First-principles data

Task: estimate the PBEsol + Kubo-Greenwood result for anti-site disordering in Ni2Al3 (P-3m1, no. 164) (long-range order parameter 0.50, where 1 is ordered and 0 random, atoms at rest, averaged over directions) (remark: not checked against measurements; the lattice partly rebuilt itself on relaxing; not fully relaxed).
Answer: residual resistivity ρ0 81.7 μΩ cm

Task: estimate the HSE06 result for the Si–F complex (Si_C–F_i) in 4H-carborundum (P63mc, no. 186) (4H polytype, charge 0, spin 1/2, on the hexagonal site of C, about Cs symmetry, nucleus: C with 4 Si at 1.85 to 1.91 Å, 3.19 Å from the atom with the most spin, mean of 2 alike) (remark: this charge is never the stable one).
Answer: smallest-magnitude principal component of the carbon-13 HFC tensor 3.35 MHz, ¹³C hyperfine principal value A2 (intermediate in magnitude) 3.62 MHz, ¹³C hyperfine principal value Azz (largest in magnitude) 17.4 MHz and core-polarization contribution to the ¹³C isotropic hyperfine coupling constant -4.64 MHz

Task: estimate the r2SCAN ΔSCF on r2SCAN+rVV10 geometries result for a Cl atom (in Cl3Si; bonded to Si, and to Al of the surface; Cl-Si 2.14 Å, Cl-surface Al 2.42 Å) of the adsorbed product of the step Si2Cl6 → SiCl3* + SiCl3* (SiCl3 = trichlorosilyl) on bare (10-10) face of AlN (coverage 1.08 per nm²) (remark: not checked against measurements; the product may have lower forms).
Answer: ΔBE(Cl 2p3/2) vs. Cl bonded to Si in Si2Cl6(g) -0.68 eV, ΔBE_initial(Cl 2p3/2) vs. Cl bonded to Si in Si2Cl6(g) 0.68 eV and final-state contribution to the Cl 2p3/2 core-level shift relative to Cl bonded to Si in gas-phase Si2Cl6 -1.36 eV

Q: What does HSE06 give for the N–Nb complex (N_O–Nb_Zr) in m-zirconium oxide (charge -1, spin 1/2, on the O site with 4 Zr at a mean 2.21 Å, about C1 symmetry, nucleus: Zr with 7 O at 2.05 to 2.28 Å, 3.43 Å from the atom with the most spin) (remark: hardly checked against measurements for such a metal; the isotropic part is numerically unsure by about 3 MHz; the isotropic part lacks core polarization)?
A: The ⁹¹Zr principal hyperfine coupling constant of smallest magnitude is -8.22 MHz, the intermediate-magnitude principal value of the ⁹¹Zr hyperfine tensor is -9.35 MHz and the largest-magnitude principal value of the ⁹¹Zr hyperfine tensor is -10.2 MHz.

Task: estimate the r2SCAN result for Co on the Sc site at the Σ11 (113)[1-10] symmetric tilt GB in L1_2 Al3Sc (0.9 solute atoms per nm²).
Answer: minimum Co-Al internuclear distance 2.42 Å, net atomic charge of the Co solute from Bader analysis -2.00 e and change in grain boundary normal expansion with respect to the clean boundary -0.07 Å

Task: estimate the r2SCAN+rVV10 result for the SiH2Cl2 adsorbate on a bare (001)-oriented slab of β-Mo2N-structured tetragonal W2N (coverage 0.68 per nm², intact) (remark: the surface is metastable, as it has a lower form; at best metastable, as a reacted form is lower in r2SCAN+rVV10).
Answer: deformation energy of the substrate 0.08 eV, deformation energy of the adsorbate 0.04 eV, adsorbate-surface interaction energy E_int at the adsorbed geometry -1.16 eV, nonlocal dispersion component of E_ads -0.45 eV, ZPE change on adsorption 0.01 eV and highest harmonic wavenumber of the adsorbate 2256 1/cm

Task: estimate the optB86b-vdW result for an AbA/BcB/CaC/AbA/CaC/AbA-stacked 6-layer WSe2 (sites lettered from the bottom, anions in capitals) (remark: not checked against measurements).
Answer: lattice constant (fixed at the monolayer value) 3.297 Å, potential step (top vacuum minus bottom vacuum) -151.8 mV and vertical 2D polarization (up is positive) -1.344 pC/m

Task: estimate the r2SCAN+rVV10 result for the etch step CH2F2(g) → CH2F (on 1 Cu) + F (on 1 Cu), with the surface's Cu-Cu and Cu-Cu formed (CH2F2 breaking its C-F bond) on bare (111)-oriented Cu2O substrate (1.24 nm² cell) (remark: the saddle covers only a later part of the step; the surface is metastable, as it has a lower form; charges from the smooth valence density).
Answer: combined Bader charge at the saddle point of the atoms originally in the gas phase -0.23 e

Task: estimate the HSE06 result for a Cu-for-B substitution in c-boron nitride (charge 0, spin 1, about C2v symmetry, nucleus: N with 4 B at 1.55 to 1.57 Å, 3.98 Å from the atom with the most spin, mean of 2 alike).
Answer: ¹⁴N isotropic hyperfine coupling constant 2.49 MHz, nitrogen-14 anisotropic hyperfine parameter (A∥ − a)/2 0.85 MHz, CQ(¹⁴N) -0.13 MHz, η 0.89, Voronoi spin population of the atom 0.025 electrons and s contribution to the site's PAW-sphere spin magnetisation 0.002 electrons

Q: What does r2SCAN give for interstitial hydrogen in amorphous tin zinc oxide (Sn:Zn = 1:1) (mean over sites) (remark: a learned potential made the glass; not checked against measurements; leaves out levels buried in the valence band, so may be too shallow; some of its traps are shallow in r2SCAN, and may ionise in a larger cell)?
A: The εKS − ε_CBM for the occupied defect state, charge -1, hydroxyl with two trapped electrons beside it is -0.31 eV.

Task: estimate the r2SCAN result for a Zn atom (bonded to 4 O; 3.84 Å from the defect) at an O vacancy with one H 2.2 Å away (charge -1; as H on metal; the missing O was bonded to 1 Ga and 3 Zn; the metals nearest to the vacant site are Zn at 1.5 Å, Zn at 1.9 Å, Zn at 2.1 Å, Ga at 2.3 Å and Ga at 3.4 Å) in a-Ga-Zn-O (cation ratio Ga:Zn = 1:1) (remark: not checked against measurements; a learned potential made the glass; the structure isn't a minimum in HSE06; metals trap two of the electrons; without the cell's charged background, about 0.2 eV higher per unit of positive charge; with the core hole its sign may differ).
Answer: Zn 1s binding energy shift in the initial-state approximation, relative to the Zn mean in the pristine film 0.16 eV and change in the atom's initial-state Zn 1s binding energy on introducing the defect -0.03 eV

Task: estimate the HSE06 result for C on O's site near the interface of amorphous Al2O3 on amorphous InGaZnO4 (0.1 Å into the amorphous InGaZnO4 from interface 2) (remark: one site in one model; one charge is only metastable; the glass itself may hold the carrier; this method missed its lab check).
Answer: 0/-2 trap level above the valence band edge of amorphous InGaZnO4 3.48 eV and -1/-2 trap level above the valence band edge of amorphous InGaZnO4 3.17 eV